{"compound": "tetragonal Ag4CuZn5", "space_group": "P4/mmm", "method": "PET-MAD-S 1.6 (machine-learned potential)", "enthalpy of formation [eV/atom]": -0.05}
{"compound": "RuIr4Co3", "space_group": "P4/mmm", "system": "(110) surface, 9.3 Å film", "method": "N12", "remark": "doubtful", "work function φ [eV]": 4.87}